Compound & Symmetry & Method & High-frequency dielectric constant (HSE06) \\
\hline
HfSnO3 & R3m, #160 & HSE06, on the structure from r²SCAN & 4.94 \\